At the DFT code (PBE) level, the TiN/HfO2 (2.57 nm)/SiO2 (0.4 nm) stack with 2 Sc in the cap plane, 3 vacancies in the oxygen plane and 4 vacancies in the contact plane shows a threshold voltage of 0.610 V, a log₁₀ J_g of -7.58 A/cm², a sheet carrier concentration in the channel of 1.48 10¹²/cm², an effective workfunction of 4.81 eV and an ideal work of adhesion of 7.35 J m-2.
According to VASP (PBEsol), the Σ5(210) grain boundary of tungsten doped with two carbon atoms has an E_GB of -1.99 J m-2, an ideal work of adhesion of 5.63 J m-2 and a GB expansion of 0.557 Å.
According to RPBE harmonic vibrations, Pt3Ag/Co/Rh(111), 200 °C has an adsorbate–substrate stretch frequency of on-top CO of 435 1/cm.
At the r²SCAN, with faces that a learned potential relaxed and DFT didn't level, TmAgS2 [I41md] shows a 5 nm particle formation energy from slabs optimized with a machine learning potential rather than DFT of -1.436 eV per atom.
At the PBE level, SrCu [P63/mmc, no. 194] shows an average volume per atom of 31.6 Å³/atom.
At the r2SCAN level, the (610) surface of Ca2DySi3 [Pnma] shows a γ_surf of 0.86 J m-2.
At the r²SCAN+rVV10 level, Cs2Ag3TeBr3 [P21] shows an enthalpy of formation of -1.02 eV per atom.
At the r2SCAN level, Cd2Br3 [P-3m1, no. 164] shows a r2SCAN high-frequency relative permittivity of 4.17.